Calculated properties

r²SCAN predicts that an O vacancy with added 2 F near the interface of orthorhombic Hf0.5Zr0.5O2(100) on amorphous Al2O3 (0.0 Å into the amorphous Al2O3 from interface 1) (remark: one site in one model; a lower structure may be missing; not checked against measurements) has a binding energy (positive if bound) relative to 2 separate atoms of interstitial F 6.0 Å into the orthorhombic Hf0.5Zr0.5O2 (Fermi level at mid-gap of orthorhombic Hf0.5Zr0.5O2) of 4.14 eV. r²SCAN+rVV10 gives the bilayer with ZrSe2 below and SnSSe above, AbC AcB stacking, SnSSe layered S-Sn-Se from the bottom (anion positions in capital letters, lowest plane first, strained to remove the lattice mismatch) (remark: not checked against measurements) a calculated E_gap of 0.5 eV. rev-vdW-DF2 predicts that the band of the symmetric Mo-F stretch of F bonded to three Mo (one mode per cell) at the reacting site before the step F* + SiMe3* → SiMe3F (earlier: SiMe3F dissociates at its bond to F) on bare Mo(110) (1.1 nm² cell) has an average length of the bonds undergoing the stretching vibration of 2.195 Å. ωB97X-D3(BJ) gives the gas-phase ligand exchange MoOCl3 + Al(N(CH3)2)3 → MoO(N(CH3)2)Cl2 + Al(N(CH3)2)2Cl a distance between the newly bonded Mo and N atoms in the first product of 1.88 Å, a MBO(Mo–N) for the new bond in the first product of 1.13, a Hirshfeld charge of Mo in the first product of 0.73 e, a d(Al–Cl) of the new bond in the second product of 2.10 Å, a MBO(Al–Cl) for the new bond in the second product of 1.13 and a Hirshfeld charge on Al in the second product of 0.57 e. HSE06 predicts that the C_O-Sr_Hf associate in baddeleyite-type HfO2 (charge -1, spin 1/2, on the O site with 3 Hf at a mean 2.08 Å, about C1 symmetry, nucleus: O with 3 Hf at 2.06 to 2.09 Å, 2.75 Å from the atom with the most spin) has a p-projected spin magnetization within the atom's PAW sphere of 0.022 electrons. r²SCAN+rVV10//rev-vdW-DF2 predicts that the reaction Al(N(CH3)2)2(CH3)* → Al(N(CH3)2)(CH3)* + N(CH3)2* on Al-terminated Al3Ti(110) precovered with 8.6 C per nm² (surface cell area 1.4 nm²) (remark: the same calculation in rev-vdW-DF2 missed its lab check on clean surfaces' barriers; the surface itself rearranges; the layer rearranges into a lower form than its reference; the layer has a lower arrangement that the search missed; counts from the reactant's rearranged layer; may include a further rebuilding of the surface) has a transition-state energy relative to the adsorbed reactant of 0.58 eV and a reverse activation barrier from the separately adsorbed products of 1.09 eV. r²SCAN gives Ti on Zr's site in ZrO2 (P42/nmc) (remark: this charge state isn't settled) a minimum Ti–O interatomic distance in charge state -3 of 2.08 Å and a Ti displacement from the ideal lattice site, charge state -3 of 0.27 Å. LAK on r²SCAN geometries gives a Ga atom (bonded to 4 O at 1.79 to 1.93 Å) in amorphous In-Ga mixed oxide with a molar In-to-Ga ratio of 1:5 (defect-free quenched configuration #4) (remark: such values missed their lab check; a learned potential made the glass; the sign means little, as η is near 1) a nuclear quadrupole coupling constant C_Q of ⁷¹Ga of 20.4 MHz. r²SCAN gives the Mn_Cu–Ru_Cu defect pair in Cu (Fm-3m) (108 sites, pair separation 4.39 Å, site-to-site distance 4.37 Å, 2 host atoms adjacent to both, ferromagnetic (parallel) spins) (remark: this method missed its lab check on indium's pairs in Cu and Ag) an E_bind (> 0 attractive, < 0 repulsive) of 0.041 eV. BEEF-vdW on rev-vdW-DF2 geometries predicts that an ordered monolayer of the thiol C12H10S (R-SH → RS* + ½ H2, R = biphenyl-4-yl) on Rh(111) (clean surface) (surface density 4.6 molecules per nm², 2 in each cell) (remark: not checked against measurements) has an energy change per molecule on reaction of the gas with the uncoated surface (negative if energy is released) of -1.66 eV and a bare-substrate work function of 5.36 eV. harmonic transition-state theory on r²SCAN+rVV10//rev-vdW-DF2 predicts that the elementary step CH3CH2OH* → CH2CH2OH* + H* on the Ir(111) surface precovered by 2.5 Me-amd nm⁻² (1.61 nm² cell, Me-amd: N,N'-dimethylacetamidinate) (remark: the same calculation in rev-vdW-DF2 missed its lab check on clean surfaces' barriers; any barrier to entering the layer is left out) has a log10(sr) at 300 °C, with sr the reactive sticking coefficient without blocking by the layer of -4.2. a mean-field microkinetic model on RPBE//rev-vdW-DF2 (worse than guessing on published processes) predicts that thermal ALD of TiSi on TiSi(210) with Si termination (lattice axes b < c < a), Ti(N(CH3)2)4 then SiHCl3 then H2 (doses: 10 Pa for 2 s then 100 Pa for 10 s then 100 Pa for 10 s, with 5 s purges) (remark: this model missed its lab check; growth from the precursor alone may be false; the model has no sink for the precursor's carbon, so any that stays limits growth; some by-products' volatility is assumed; saturation is unsure, as dense layers rebuild the surface; etching; that may be false, as this functional puts deposition too far uphill; etching may be this functional's error) has a net growth per cycle of silicon at a deposition temperature of 400 °C of -1.9 atoms/nm² and a net growth per cycle of titanium at a deposition temperature of 400 °C of -1.9 atoms/nm². r²SCAN+rVV10 predicts that a 5-atom Al cluster on monolayer 1T-HfS2 (lowest flat-lying form) has a shortest Al-Al internuclear distance in the cluster of 2.58 Å, a shortest distance to a surface S atom of 2.36 Å, a Σm_Hirshfeld over the cluster atoms (spin only) of 0.8 μ_B and an energy to detach the cluster from the support with its shape held frozen (positive if bound) of 4.04 eV. HSE06 predicts that the Al_Si-Si_C associate in 4H-SiC (most stable configuration of each charge state) (remark: the pair may not be bound; not checked against measurements) has a lowest eigenvalue of the elastic dipole tensor in charge state -1, with the Fermi level at the VBM (positive for lattice expansion) of 26.9 eV, an intermediate principal value of the elastic dipole tensor (positive = expansive) for charge state -1, Fermi level at the VBM of 26.9 eV and a most positive principal value of the elastic dipole tensor for charge state -1, Fermi level pinned at the VBM (positive for an expansive defect) of 27.1 eV. HSE06 (relaxed in HSE06) gives hydrogen interstitial defect in amorphous In-Al-Zn oxide of metal composition In:Al:Zn = 3:1:2 (154-atom supercell, sample 6, EF at the CBM, referenced to ½H2) (remark: a learned potential made the glass; not checked against measurements) a ΔEf of the most stable configuration among the sites, q = +1 of -0.94 eV and a ΔEf(q = -1) at the lowest-energy site, with q = -1 limited to the hydride of 0.67 eV. HSE06 gives the Ti_Hf-v_O associate in zircon-type HfSiO4 (charge +1, spin 1/2, about Cs symmetry, nucleus: Ti with 7 O at 2.02 to 2.50 Å, part of the defect and with the most spin) (remark: not checked against measurements) a ⁴⁷Ti QCC of -36.3 MHz and a nuclear quadrupole coupling asymmetry η of 0.32. rev-vdW-DF2 with HSE06 band edges predicts that Mn_i in zinc-blende AlP (F-43m) (μi = μi(pure element) for every species) (remark: a lower state may be missing; not checked against measurements) has a defect formation energy at mid-gap of 1.65 eV and a stable charge state q at midgap EF of 1 e. rev-vdW-DF2 gives the band of the O-H stretch of weakly hydrogen-bonded OH bonded to Si (one mode per cell) at the reacting site before the step O-Hf(C5H5)(NMe2)(OH)* + H2O → O-Hf(C5H5)(OH)2* + HNMe2 (earlier: HfCp(NMe2)3 binds at O-H and loses NMe2 as HNMe2, then H2O replaces the grafted group's NMe2 with OH, releasing HNMe2) on α-cristobalite SiO2(101) slab bearing 4.9 single silanols (≡Si-OH) per square nanometer of surface (cell area 1.6 nm²) (remark: not checked against measurements) a per-cell infrared absorption intensity for light polarized normal to the surface of 130 km/mol. RPBE on rescaled r²SCAN geometries gives H_i in Ta5N6 (P63/mcm) (lowest-energy site, H coordinated by 1 N, host N pushed off lattice sites, relative to H2 gas) (remark: not checked against measurements; the real crystal is probably full of vacancies, unlike this ideal one) an energy of solution ΔE_sol (ZPE not included) of 0.86 eV and an energy of dissolution (r2SCAN ZPVE included) of 1.06 eV. r²SCAN gives diffusion of the pair of substitutional Ru and a vacancy on Al sites in bulk CsCl-type RhAl (remark: not checked against measurements; not relaxed in its magnetic state; a lower path may exist) a migration energy of 3.14 eV. PBEsol gives the band of the symmetric Ru-O stretch of O bonded to In and three Ru (mixed with the O-In stretch of In bonded to two C and O; one mode per cell) at the reacting site after the step InMe3 → InMe2* + Me* on Ru(0001), with a quarter layer of O in hcp hollows (2×2) (1.0 nm² cell) (remark: another conformer than in r2SCAN+rVV10; the product may have lower forms) an average length of the bonds undergoing the stretching vibration of 2.069 Å. r²SCAN ΔSCF on HSE06 geometries gives a Si atom (bonded to 3 C at 1.86 to 1.88 Å; 2.7 Å from the defect's centre; 0.9 Å into the 4H-SiC from the interface at the Si face (0001) of 4H-SiC) at interstitial H (charge 0; spin moment 1 μB; 1.2 Å into the amorphous SiO2 from the interface at the Si face (0001) of 4H-SiC) in a stack of SiO2 on the polar faces of 4H-SiC (remark: atoms' shifts narrowly missed their lab check; one small model of the interface; the mean of any spin-split line; the frozen core made Si's shifts 12% too large in test molecules) a defect-induced shift in the Si 2p binding energy of the same atom of -0.44 eV. DD-PBE0 on HSE06 geometries gives the Mg_C-H_i associate in cubic diamond (C) (charge 0, spin 1/2, about Cs symmetry, nucleus: C with 4 C at 1.52 to 1.55 Å, 2.27 Å from the atom with the most spin, mean of 4 alike) an isotropic HFCC for ¹³C of 21.0 MHz, an anisotropic ¹³C HFC A_aniso (A∥ = A_iso + 2A_aniso) of 3.93 MHz and a local spin population from Voronoi analysis of 0.028 electrons. RPBE + harmonic transition-state theory on rescaled r²SCAN geometries and vibrations predicts that P migration by the interstitial mechanism in Ni3Si (Pm-3m) (on the way P takes a site of Ni and pushes that atom out, under 1 bar of P2, as if the solution stayed dilute and no compound formed) (remark: not checked against measurements; the small cell strains the interstitial, raising its energy; the small cell strains the saddle, raising its energy; one saddle of the network is mostly a move of host atoms, with an assumed prefactor; one hop wasn't confirmed by a DFT saddle, so a barrier may be higher) has a log₁₀[Φ/(atoms m⁻¹ s⁻¹)] at 100 °C of -13.8, a log₁₀[Φ/(atoms m⁻¹ s⁻¹)] at 400 °C of 0.1 and a log₁₀[Φ/(atoms m⁻¹ s⁻¹)] at 800 °C of 6.6.